* bare TiN(100) versus amorphous Al2O3 with 7.2 OH per nm², initial uptake of tricarbonyl(cycloheptatriene)molybdenum after the inhibitor (dimethylamino)trimethylsilane (100 Pa; a layer with a one-molecule gap in each cell wherever it stays), precursor at 10 Pa: transition-state theory on optB88-vdW//r²SCAN+rVV10 (no better than guessing on published processes) (remark: r2SCAN+rVV10 missed its lab check on sticking probabilities; first steps on ideal surfaces, not a film's selectivity; one patch of a glass that a learned potential made; the slab has a lower form; this approach missed its lab check on selectivity) log₁₀ of the uptake-rate ratio of TiN(100) to Al2O3 at 150 °C 12.4